compound  symmetry  functional  result
intermetallic BaSrIn4  Imm2, no. 44  DFT-r2SCAN  calculated band gap 0.0 eV
intermetallic TaNbW6  Cmmm, no. 65  DFT-r2SCAN  energy of formation -0.1 eV/atom
yttrium gallium telluride (Y5GaTe4)  I4/m, no. 87  r2SCAN+rVV10  interband ε2 (3 eV) 5.5; interband ε2 (5 eV) 7.8
LiUCl5  C2/c  r2SCAN+U  sizes of spin moments (with spin-orbit coupling, U) 1.77 μB; net spin moment (with spin-orbit coupling) 1.90 μB per formula unit